formula, symmetry, system, method, remark, result
double perovskite ReLa₂LiO₆, -, "(0 1 0)-oriented surface, 11.3 Å thick film", PBEsol, doubtful, E_surf 1.1 J m-2
Ta₃B₂As, P6₃/mmc, "neutral B-on-As antisite (BAs), relative to the pure elements, supercell of 36 atoms", MACE-MPA-0 (machine-learned potential), -, ΔE_f 1.1 eV
gurimite (barium orthovanadate), -, "Cr substituting for vanadium (Cr_V), 1 out of 4", r²SCAN, -, unit cell dimension a 5.780 Å; lattice parameter c 21.37 Å; average nearest-neighbor distance at the 4-coordinate dopant site 1.712 Å; atomic volume change ΔΩ/Ω_0 -0.301 %
CoCeGeH, -, "(100) surface slab, thickness of about 10 Å, with substitution of the outermost Ce by Y", r²SCAN, -, vacuum work function 3.7 eV
NbGaF6, R-3, "Zr substituting for Nb, 1 in 4", mBEEF, doubtful, theoretical max. energy gap near E_F 1.603 eV
keatite (SiO2), P43212, "S substituting for O (site 1 of 3), 1 in 24", SevenNet-0+D3(BJ) (machine-learned potential), -, substitutional energy 3.8 eV
CaRuO₃ (calcium ruthenium trioxide), R3̄c, -, PBEsol, -, formation energy per atom -1.9 eV atom⁻¹
InScLa, P4/nmm, -, PBEsol+SOC, -, formation energy per atom -0.3 eV atom⁻¹
ZnGa4Al5, P2/m, "(110) surface, 8.1 Å film", HSEsol, doubtful: it includes the strain energy of another functional's geometry, E_surf 0.9 J m-2
La2IrAgZn, P-1, "neutral Ag-on-Ir antisite, 30-atom cell, from the pure elements", r²SCAN, -, ΔE_f 1.3 eV
InYSe₃, P3m1, -, rVV10, -, elastic stiffness c13 22.92 GPa; elastic stiffness c33 46.64 GPa; elastic stiffness c44 12.56 GPa; ν_VRH 0.311
WSSe, P6̄m2, "Nb substituting for W (NbW) (next to 6 S), 1 out of 8", r2SCAN+D3(BJ), -, unit cell dimension a 3.259 Å; lattice parameter c 12.57 Å; average nearest-neighbor distance at the 6-coordinate dopant site 2.454 Å; atomic volume change ΔΩ/Ω_0 0.350 %
Zn₃Si₃WO₁₂, R3, "Ga substituting for Si (GaSi), 1 out of 6", DD-PBE0, -, theoretical max. energy gap near E_F 4.724 eV; theoretical E_gap (HOMO-LUMO) 4.724 eV; net spin magnetic moment per cell 1 μ_B; largest atomic spin magnetic moment 0.653 μ_B
Al₂Fe₃Si₃, P1̄, "Se substituting for Si (SeSi) (11-fold site), 1 out of 12", r2SCAN+rVV10, -, substitutional energy 2.3 eV
Cu2InSeS2, Cc, -, r²SCAN, -, formation energy per atom -0.5 eV atom⁻¹
Sn₂NiAuBa, P4/nmm, "(1 0 0)-oriented surface, 7.0 Å thick film", SCAN+rVV10, doubtful: it includes the strain energy of another functional's geometry, E_surf 0.9 J m-2
CaTiF₆ (calcium fluorotitanate), C2/m, "(1 0 0)-oriented surface, 12.3 Å thick film", r²SCAN, -, ionisation energy 9.7 eV
Zr₄ScSe₈, R3̄m, "neutral vacant Zr site (VZr) (site 1 of 2), 26-atom simulation cell", optB88-vdW, -, density of states within about 0.4 eV of the Fermi energy 0.234 states/eV per atom
SrTiO₃ (strontium titanium trioxide), Imma, "Sb substituting for Ti (SbTi), 1 out of 6", HSE06, doubtful: it includes the strain energy of another functional's geometry, substitutional energy 7.0 eV
YC2, C2/m, -, LDA, -, density of states within about 0.4 eV of the Fermi energy 0.139 states/eV per atom
Ga₆In₂Se₇S, Cm, "two-dimensional (2D) nanosheet, thickness of 2 layers", rVV10, doubtful, EA 4.6 eV
Fe2Al, I4/mmm, "(101) surface, 13.6 Å film", MEAM (force field), -, E_surf 2.1 J m-2
CoPTe, Pca2₁, "(0 1 0)-oriented surface, 11.6 Å thick film", TM, -, EA 4.5 eV
CoIr, P3̄m1, "(101̄1)-oriented surface, 8.8 Å thick film", HSE06, -, density of states within about 0.2 eV of the Fermi energy 0.476 states/eV per atom; spin polarization near E_F 7.65 %; largest atomic spin magnetic moment 2.226 μ_B